{"formula": "CsSrCl3", "sg": "P4/mbm", "xc": "r2SCAN+rVV10 shifted to the HSE06 gap", "zero-frequency electronic refractive index": 1.62, "high-frequency dielectric constant": 2.62, "refractive index at a wavelength of 589 nm": 1.64, "optical birefringence (λ → ∞)": 0.007, "optical birefringence at 589 nm": 0.008, "V-number": 48}
{"formula": "CrTeSe", "sg": "P2_1/m", "xc": "r2SCAN+rVV10", "C46 [GPa]": -5.7}
{"formula": "Y2FeIr4B4", "sg": "Fmmm", "xc": "r²SCAN", "Re(ε) at 633 nm": 7.0, "Im(ε) at 633 nm": 25}
{"formula": "Ce2O2BrCl", "sg": "P4mm", "xc": "r2SCAN+U shifted to the HSE06 gap", "refractive index perpendicular to the c axis at 589 nm": 2.01, "refractive index along the c axis at 589 nm": 1.96}
{"formula": "KGaNpO5", "sg": "C2/c", "xc": "r²SCAN", "shortest Ga–O bond length [Å]": 1.85, "shortest Np–O bond length [Å]": 2.05, "shortest K–O bond length [Å]": 2.58}
{"formula": "Fe3Rh4Si", "sg": "I4/mmm", "xc": "r²SCAN", "maximum ρλ over the transport axes [×10⁻¹⁶ Ω m²]": 16.7, "transport spin polarization P_t [%]": 64}
{"formula": "Ag7Zr6F31", "sg": "R-3", "xc": "r²SCAN", "B/G ratio": 3.20, "longitudinal sound velocity v_L [km/s]": 4.70, "sound velocity v_T (shear mode) [km/s]": 2.21, "mean sound velocity v_m [km/s]": 2.48, "Debye temperature θ_D [K]": 319, "amorphous limit of the lattice thermal conductivity [W/m·K]": 0.94}
{"formula": "HfPd3In2", "sg": "Cmmm", "xc": "r²SCAN", "Hf-5d N(E_F) per eV per Hf atom": 0.59, "Pd-4d N(E_F) per eV per Pd atom": 0.14, "In-5s N(E_F) per eV per In atom": 0.052, "In-5p N(E_F) per eV per In atom": 0.23}